First-principles data

Within r2SCAN, Ga2In2PdMg5 (space group #127) is found to have an absorption cross section per unit volume of a small sphere in water from 400 to 700 nm of 11 μm²/μm³ and an absorption cross section per unit volume of a small sphere in water from 700 to 1350 nm of 1.9 μm²/μm³.
Within HSE06, Bi4Y2S9 (space group #165) is found to have a calculated band-gap energy of 2.2 eV.
Within r2SCAN, Tl5Ho3 (space group #63) is found to have an elastic stiffness C44 of 18.6 GPa, an elastic stiffness C55 of 20.1 GPa and an elastic stiffness C66 of 33.3 GPa.
sodium metasilicate (Na2SiO3) (space group #36) was studied in r2SCAN, where its elastic stiffness C44 equals 57.7 GPa, its elastic stiffness C55 equals 39.7 GPa and its elastic stiffness C66 equals 20.3 GPa.
Within r2SCAN, Co3FeY2 (space group #194) is found to have an Y 4d PDOS per atom integrated over occupied states of 2.4, a band center ε_4d − E_F of occupied Y states of -2.25 eV, a Fe 3d PDOS per atom integrated over occupied states of 6.7, a band center ε_3d − E_F of occupied Fe states of -2.79 eV, a Co 3d PDOS per atom integrated over occupied states of 7.8 and a band center ε_3d − E_F of occupied Co states of -2.34 eV.
In4Rh4Ca3 (space group #217) was studied in r2SCAN, where its Rh 4d PDOS per atom integrated over occupied states equals 8.5, its band center ε_4d − E_F of occupied Rh states equals -2.25 eV, its In 5s PDOS per atom integrated over occupied states equals 1.4, its band center ε_5s − E_F of occupied In states equals -5.71 eV, its In 5p PDOS per atom integrated over occupied states equals 2.4 and its band center ε_5p − E_F of occupied In states equals -2.29 eV.
PdYP (space group #194) was studied in r2SCAN, where its average interband ε₂ between 800 and 2500 nm equals 8.1.
Within r2SCAN, Sr2IrO8H8 (space group #14) is found to have an elastic stiffness C44 of 36.1 GPa, an elastic stiffness C55 of 28.7 GPa, an elastic stiffness C66 of 31.1 GPa, an elastic stiffness C15 of 0.5 GPa, an elastic stiffness C25 of 4.1 GPa and an elastic stiffness C35 of 7.3 GPa.